Calculated properties

the reaction Cu(iPr-amd)* → Cu* + iPr-amd* on Al-terminated θ-CuAl2(001) precovered with 2.7 CH3CH(CH2)CH3 per nm² (1.83 nm² cell, iPr-amd: N,N'-diisopropylacetamidinate) was studied in RPBE//rev-vdW-DF2 (remark: the surface itself rearranges; the layer rearranges into a lower form than its reference; counts from the reactant's rearranged layer; the search may have missed a lower arrangement of the layer), where its activation energy from the adsorbed reactant equals 1.02 eV.